DFT results

Task: estimate the r2SCAN+rVV10 result for the reaction [C2H5O]* + Hf(NMe2)4 → NMe2* + [C2H5O]Hf(NMe2)3 (Hf(NMe2)4 = tetrakis(dimethylamido)hafnium) at a full inhibitor layer of ethanol (bound by EtOH → C2H5O* + ½ H2; 6.7 per nm²), less one molecule per cell, on pristine (100) surface of TiN (1.78 nm² of surface per supercell) (remark: not checked against measurements).
Answer: transition-state energy relative to the separated reactants 1.54 eV and activation energy from the adsorbed state 2.28 eV

Q: What does rev-vdW-DF2 on r2SCAN+rVV10 geometries give for the reaction Hf-O + NH3 → Hf-NH2 + H-O of one molecule with one Hf-O bond in non-crystalline HfO$_{2}$ (at one 3.55 Å bond chosen for a low-lying TS, where the attacked Hf has 6 O neighbors and the leaving O has 3 Hf, at 85°, 95° and 126° to the bond) (remark: barely checked against measurements; a learned potential made the glass; other bonds change too; probably about 0.2 eV too low, to judge by coupled cluster on molecules; the search is unsure in glasses with a metal; the attacked bond doesn't fully break; counted from a lower form of the glass)?
A: The energy of the activated complex relative to the free gas and the bare glass is 0.77 eV.

Q: What does r2SCAN+rVV10 give for the reaction Hf(NMe2)4 → C8H23HfN4* + H* (by C-H scission; Hf(NMe2)4 = tetrakis(dimethylamido)hafnium) at a full inhibitor layer of diethyl sulfide (bound by Et2S → C2H5S* + C2H5*; 2.7 per nm²) on W (110), bare (1.48 nm² of surface per supercell) (remark: not checked against measurements; the inhibitors move aside, over an unknown barrier)?
A: The transition-state energy relative to the separated reactants is 0.68 eV, the activation energy from the adsorbed state is 1.44 eV, the E$_{TS}$(inhibited) − E$_{TS}$(uninhibited), each at its best site is 4.30 eV and the energy change of reaction from isolated reactants to adsorbed products is -0.16 eV.

Task: estimate the optB88-vdW//r2SCAN+rVV10 result for the reaction RuCpEt(CO)2 → Ru(C5H5)Et(CO)* + CO* (RuCpEt(CO)2 = dicarbonyl(cyclopentadienyl)(ethyl)ruthenium) at a full inhibitor layer of (dimethylamino)trimethylsilane (bound by SiMe3(NMe2) → SiC5H14N* + ½ H2; 1.9 per nm²) on Ru (0001), bare (1.57 nm² of surface per supercell) (remark: not checked against measurements; the inhibitors move aside, over an unknown barrier; the top may be a constrained point on the way into the layer).
Answer: transition-state energy relative to the separated reactants -0.30 eV and E$_{TS}$(inhibited) − E$_{TS}$(uninhibited), each at its best site 2.26 eV